reaction Rh(CH2CHCHCH2)(Cp)* → Rh(cyclo[CCHCHCHCH])(CH2CHCHCH2)* + H* on Rh(211) precovered with 11.2 H per nm², in-plane cell area 1.78 nm²
functional: harmonic transition-state theory on r2SCAN+rVV10//rev-vdW-DF2
remark: the same calculation in rev-vdW-DF2 missed its lab check on clean surfaces' barriers; the slab's lower magnetic state isn't used; may be too fast, as any rise to the separated fragments isn't counted
log10 of the forward rate constant in s⁻¹ (200 °C): 8.2
log10 of the forward rate constant in s⁻¹ (300 °C): 9.0
log10 of the forward rate constant in s⁻¹ (400 °C): 9.6
log10 of the reaction probability per collision from the gas (300 °C, if the layer doesn't block it): 0.0

decomposition of surface-bound N$_2$O to surface-bound N$_2$ and O on Ir(111) with 2.9 coadsorbed PF$_3$ per nm², in-plane cell area 1.03 nm²
functional: harmonic transition-state theory on r2SCAN+rVV10//rev-vdW-DF2
remark: the same calculation in rev-vdW-DF2 missed its lab check on clean surfaces' barriers
log10 of the forward rate constant in s⁻¹ (200 °C): 12.2
log10 of the forward rate constant in s⁻¹ (300 °C): 12.3
log10 of the forward rate constant in s⁻¹ (400 °C): 12.4
log10 of the backward rate constant in s⁻¹ (300 °C, per site at unit coverages): -8.3
log10 of the reaction probability per collision from the gas (300 °C, if the layer doesn't block it): 0.0